First-principles data

[LDA] TaLiNa2O4 (space group Cm) (remark: doubtful: the cell and its end members may not have kept one structure): alloy formation enthalpy from the C2/m parent compounds Li3TaO4 and Na3TaO4 = 28.14 meV per atom